DFT results

tetragonal MgZnSe2 (P-4m2), Ir atom occupying a Mg lattice site, alloy with an ordered atomic arrangement | r²SCAN+rVV10 (remark: the spin is unsure) | m_loc(Ir), q = 0, PAW-sphere projection 1.77 μ_B | m_loc(Ir), q = -1, PAW-sphere projection 1.26 μ_B